At the HSE06 level, Mg6Pt2Ag [P-3m1] shows a volume per atom of 17.8 Å^3/atom. At the PBEsol level, trigonal AgCuF8Ti [P3m1, trigonal] shows a volume per atom of 12.8 Å^3/atom. At the PBEsol level, scheelite-type barium tungsten oxide shows a volume per atom of 16.4 Å^3/atom. According to PET-OMat-S (machine-learned potential), monoclinic As6Ga4In3Sb [Cm, monoclinic] (under biaxial strain of -2% in the (001) plane) has a volume per atom of 26.3 Å^3/atom.